Calculated properties

T-phase (P42/nmc) Hf0.5Zr0.5O2 (110) film with 6 layers of metal ions and vacuum on both sides, hkl for a 3.6 × 3.6 × 5.2 Å cell, Hf/Zr planes alternating, 1 × (O → 2 F) per face per 26 Å² by r2SCAN+rVV10 (remark: not checked against measurements; it may have no barrier to the lower form; only metastable) -> mean bond length of F bound to 2 cations (at the face with the lower vacuum level) 2.14 Å, mean Bader charge of F bound to 2 cations (at the face with the lower vacuum level) -0.76 e, mean bond length of O bound to 2 cations (at the face with the lower vacuum level) 1.97 Å, mean Bader charge of O bound to 2 cations (at the face with the lower vacuum level) -1.17 e, mean bond length of O bound to 3 cations (at the face with the lower vacuum level) 2.16 Å, mean Bader charge of O bound to 3 cations (at the face with the lower vacuum level) -1.36 e